[r2SCAN meta-GGA] Ru in P63/mmc, no. 194, interstitial C paired with Mn substituting for Ru, 96-site supercell, pair separation 1.97 Å, 4 common host neighbors, C coordinated by 5 Ru: minimum C-Ru distance = 1.99 angstrom